DFT results

Compound; Space group; Case; Theory; Result
cobalt thiogallate; I-42m, #121; -; r2SCAN; "average phonon frequency of the Co atoms 185 cm⁻¹; average phonon frequency of the Ga atoms 180 cm⁻¹; average phonon frequency of the S atoms 268 cm⁻¹"
Rb2PtAs2; Cmcm; holes; HSE06+SOC; "thermoelectric power (TEP) at 900 K with doping of 1e+18 per cubic centimetre 501 μV K⁻¹; thermoelectric power (TEP) at 900 K with doping of 1e+19 per cubic centimetre 500 μV K⁻¹; thermoelectric power (TEP) at 900 K with doping of 1e+20 per cubic centimetre 302 μV K⁻¹; thermoelectric power (TEP) at 900 K with doping of 1e+21 per cubic centimetre 91 μV K⁻¹"